{"formula": "(101)-oriented Hf₂Sn surface", "sg": "Pnma", "xc": "r²SCAN", "surface energy [J/m²]": 1.71}
{"formula": "FeNi24Ga7", "sg": "Pm-3m", "xc": "r²SCAN", "volume [Å³ per atom]": 11.1}